Computed values

crystal, symmetry, case, method, DOS within ~0.2 eV of EF [states/eV per atom], spin polarization near EF [%], strain energy [meV/atom], uniaxial normal stress (compression negative) [GPa]
TaTiPb2O6, "P4/mmm, no. 123", "+1.6% uniaxial strain along [110], other dimensions held", PBE, 0.318, 25.96, 2.370, 3.973